First-principles data

| crystal | space group | system | theory | remark | result |
|---|---|---|---|---|---|
| bare, unpassivated amorphous Al2O3 | - | surface Al atom (bonded to 5 O; 2.4 Å below the adsorbate-free surface's top heavy atom) beside reacted BCl3 (split into BCl2 (on Al and O) and Cl (on Al)), at a coverage of 0.90/nm² | HSE06 ΔSCF on r2SCAN+rVV10 geometries | its lab check passed, but had no case like this; one small patch, and a learned potential made the glass; its calibration, in a metal, may not carry over; other products may be lower | EB(Al 2p3/2) (adsorbate-free surface E_vac = 0, calibrated to one experimental line) 80.02 eV |
| Sc-substituted polar orthorhombic Hf0.25Zr0.75O2 with Sc on 12.5% of cation sites and 3.12% of the O sites vacant to compensate it | - | zero pressure, single Zr21Hf7Sc4O62 SQS realization, uniform (no nucleation or domain walls) switching through the tetragonal phase | DFT (PBEsol) | not checked against measurements | E_reversed − E_initial (dopants fixed in place) 4.5 meV per formula unit; spontaneous polarisation along c, taken as half the switched charge 41.8 μC/cm2 |
| cubic boron monoarsenide | - | Ge(B) defect, overall spin moment 0 μB when the defect charge is +1, 1 μB when it is 0 | DD-r2SCAN | such values missed their lab check | Franck–Condon relaxation energy in charge state +1 after a vertical transition from charge state 0 0.02 eV; mean number of phonons emitted (Huang–Rhys factor) on relaxing in charge state +1 from the charge 0 geometry 0.64; effective phonon energy ħΩ in charge state +1, along the +1/0 configuration coordinate 36 meV; Franck–Condon relaxation energy in charge state 0 after a vertical transition from charge state +1 0.02 eV; mean number of phonons emitted (Huang–Rhys factor) on relaxing in charge state 0 from the charge +1 geometry 0.61; effective phonon energy ħΩ in charge state 0, along the +1/0 configuration coordinate 33 meV |
| a-InGaZnO (In:Ga:Zn = 1:4:1) | - | O atom (bonded to 1 In, 2 Ga and 1 Zn; 3.30 Å from the defect) at an O vacancy with one H 3.1 Å away (charge -1; as H on metal; the missing O was bonded to 3 Ga; the metals nearest to the vacant site are Ga at 1.6 Å, Ga at 2.3 Å, Ga at 2.6 Å, Ga at 3.0 Å and Zn at 3.2 Å) | LAK on r2SCAN geometries | such values missed their lab check; a learned potential made the glass; it may ionize in a larger cell; metals trap two of the electrons, and in HSE06 such forms are almost never as stable as charge +1; includes a lasting rearrangement of the glass | ¹⁷O QCC (C_Q) 1.31 MHz |
| gas-phase proton-transfer reaction Al(CH3)(NH2)2 + NH3 → Al(NH2)3 + CH4 | - | - | PBE0-D3(BJ)//ωB97X-D3(BJ) | - | H(products) − H(reactants) at 298 K -78.0 kJ/mol |
| calcium difluoride | #225 | Pb(Ca) defect | r2SCAN with HSE06 band edges | a further charge may be stable | highest stable defect charge state 2 e |
| rutile TiO2–SnO2 with (101) superlattice ordering | - | alternating 1 and 3 cation planes, zero stress, space group Pc | r2SCAN+rVV10 | not checked against measurements | Sn effective coordination number 6; max. Sn displacement from ideal site 0.07 Å; max. O displacement from ideal site 0.12 Å |
| hydroxylated m-HfO2(-111) with terminal and bridging OH coverages of 2.3 and 2.3 nm⁻² | - | O atom (bonded to C and Hf; one of 2 alike) of intact adsorbed Hf(OiPr)4, at a coverage of 0.57/nm² | HSE06 ΔSCF on r2SCAN+rVV10 geometries | its lab check passed, but had no case like this | EB(O 1s) (adsorbate-free surface E_vac = 0, calibrated to one experimental line) 535.61 eV; EB(O 1s) − EB(substrate O 1s) 0.41 eV |
| N-segregated Cu(111)/Mo(110) coincidence interface | - | solute coverage 1 atom per 1.11 nm², 10:8 coincidence cell, 5.3° rotation, Mo strained 0.3% and -1.7% | r2SCAN meta-GGA | not checked against measurements; an idealized interface, with no sites tried inside the Mo; the conductor would break within itself first | free-surface segregation energy from an interstitial site in bulk Cu (negative if bound) (solute on the Mo fracture surface) -3.80 eV |
| zinc-blende ZnS | - | Va(Zn)-Cl(S) associate, most stable geometry for each charge state | DD-r2SCAN | not checked against measurements | Ω_rel for q = -1 with EF at the valence-band maximum -5.0 Å³; Ω_rel for q = -1 with EF at the conduction-band minimum -14.9 Å³; dE_f/dε_∥ ((001) biaxial strain, tension positive, charge state -1, EF = E_VBM) 20 meV/%; strain sensitivity of the charged-state formation energy at the VBM, q = -1, uniaxial tensile stress along [110], signed per unit tensile strain 10 meV/% |
| amorphous In-Ga oxide (In:Ga = 3:1) | - | O atom (neighbours Ga at 1.85 Å (which has 3 O), In at 2.23 Å (5 O), In at 2.27 Å (6 O); 3.12 Å from the defect) at an O vacancy with one H 2.6 Å away (charge 0; as H on metal; the missing O was bonded to 2 In and 1 Ga; the metals nearest to the vacant site are Ga at 1.9 Å, In at 2.3 Å, In at 2.3 Å, Ga at 3.0 Å and In at 3.4 Å) | HSE06 on r2SCAN geometries | not checked against measurements; a learned potential made the glass; this form is never the stable one in HSE06 | ¹⁷O Fermi contact term -46.5 MHz; ¹⁷O hyperfine principal value (smallest in magnitude) -32.0 MHz; principal value of A(¹⁷O) with the second-largest magnitude -32.6 MHz; ¹⁷O hyperfine principal value (largest in magnitude) -74.9 MHz |
| otherwise unpassivated Si(001)-(2×1) with Ge in the topmost layer | - | reaction AsH2* → AsH* + H* (decomposition of an adsorbed fragment; the group's H moves to a surface Ge atom that is two bonds from its site, and its As atom bonds to a surface Ge atom that is two bonds from its site) at the two atoms of one dimer (Ge-AsH2 and Ge-H), 2.36 nm² supercell | transition-state theory on HSE06-D3(BJ)//r2SCAN+rVV10 | r2SCAN+rVV10 missed its lab check on barriers; a bare dimer is flat rather than buckled in some state; a spin crossing wasn't calculated; a state with two lone dangling bonds may have a lower, spin-polarized form; its electronic state is in doubt | log k (base 10, s⁻¹), 400 °C 5.9; log k (base 10, s⁻¹), 600 °C 7.5; log k (base 10, s⁻¹), 800 °C 8.5; log k (base 10, s⁻¹), 1000 °C 9.2 |
| Ir(CH2CHCH2)3(ads) → Ir(CH2CHCH2)2(CH2CHCH)(ads) + H(ads) on Ir(211) at a H precoverage of 5.5 nm⁻² | - | supercell area of 1.82 nm² | harmonic transition-state theory on optB88-vdW//rev-vdW-DF2 | the same calculation in rev-vdW-DF2 missed its lab check on clean surfaces' barriers; the barrier may be too high, as the path starts above the reactants' lowest state; any barrier to entering the layer is left out; may be too fast, as any rise to the separated fragments isn't counted | log10 of the reactive sticking coefficient at 300 °C, neglecting site blocking by the layer 0.0 |
| interstitial hydrogen near the interface between HfSiO4 and Si(001) | - | interface 2, a-HfSiO4 on the lower Si(001) face, 7.6 Å into the HfSiO4, charge +1: bonded to 1 O, charge -1: bonded to 1 Si | HISS | one site in one model; shallow levels aren't counted | stable charge state at the Si VBM 1 e; most stable charge state for a Fermi level at the Si conduction-band edge -1 e |
| V_O near an interface of Hf0.5Zr0.5O2/SiO2/Si(001) | - | 0.6 Å into the amorphous SiO2 from interface 2, the first interface of SiO2 with Hf0.5Zr0.5O2, at a site bonded to 2 Si, Fermi level at the VBM of Si, against O2 molecules | HSE06 hybrid DFT | one site in one model; not converged with the cell's size; not checked against measurements | defect formation energy in charge state +2 5.89 eV |
| AlHF(a) → AlH(a) + F(a) on the Pt(111) facet | - | - | RPBE//rev-vdW-DF2 | this method puts whole depositions too far uphill | ΔE_rxn (species adsorbed separately) 1.49 eV |